{"formula": "Si: silicon with 1 B and 1 C added, in charge state +1, structure 4bbdd0", "xc": "PBEsol", "ΔE vs. initial structure [eV]": -0.43}
{"formula": "HfO2: polar orthorhombic HfO2 with 3 Si and 1 H added, and 3 Hf removed, in charge state −1, structure 0cb803", "xc": "PBEsol", "ΔE vs. initial structure [eV]": -1.68}